Calculated properties

C18H18N4O6 in P1
functional: r2SCAN+rVV10 shifted to the HSE06 gap
refractive index at long wavelengths: 1.80
electronic permittivity: 3.23
refractive index at 589 nm: 1.88
birefringence at long wavelengths: 0.314
birefringence at 589 nm: 0.412
onset of direct absorption at 1 per μm: 2.97 eV

Cl4 F2 K2 Re1 in I4/mmm, no. 139
functional: r2SCAN+rVV10 shifted to the HSE06 gap
refractive index at long wavelengths: 1.74
electronic permittivity: 3.04
refractive index at 589 nm: 1.78
birefringence at long wavelengths: 0.147
birefringence at 589 nm: 0.172
Abbe number: 25

BeSb2O6 in P42/mnm
functional: r2SCAN shifted to the HSE06 gap
refractive index at long wavelengths: 1.94
electronic permittivity: 3.78
refractive index at 589 nm: 1.98
birefringence at long wavelengths: 0.086
birefringence at 589 nm: 0.085
Abbe number: 41

In1 Li4 S8 Sc3 in R-3m, no. 166
functional: r2SCAN shifted to the HSE06 gap
refractive index at long wavelengths: 2.48
electronic permittivity: 6.15
refractive index at 589 nm: 2.67
birefringence at long wavelengths: 0.144
birefringence at 589 nm: 0.217
onset of direct absorption at 1 per μm: 2.42 eV

ordered RbI0.75Br0.25 in Cmmm, no. 65
functional: r2SCAN+rVV10 shifted to the HSE06 gap
refractive index at long wavelengths: 1.68
electronic permittivity: 2.81
refractive index at 589 nm: 1.71
birefringence at long wavelengths: 0.001
birefringence at 589 nm: 0.001
Abbe number: 29

B6 Ga4 O15 in R3, no. 146
functional: r2SCAN shifted to the HSE06 gap
refractive index at long wavelengths: 1.64
electronic permittivity: 2.68
refractive index at 589 nm: 1.65
birefringence at long wavelengths: 0.032
birefringence at 589 nm: 0.033
Abbe number: 73

C3H9ClN2O2 in P21, no. 4
functional: r2SCAN+rVV10 shifted to the HSE06 gap
refractive index at long wavelengths: 1.60
electronic permittivity: 2.55
refractive index at 589 nm: 1.61
birefringence at long wavelengths: 0.067
birefringence at 589 nm: 0.071
Abbe number: 57

CaLu2O4 in Pnma
functional: r2SCAN shifted to the HSE06 gap
refractive index at long wavelengths: 1.94
electronic permittivity: 3.77
refractive index at 589 nm: 1.97
birefringence at long wavelengths: 0.040
birefringence at 589 nm: 0.042
Abbe number: 47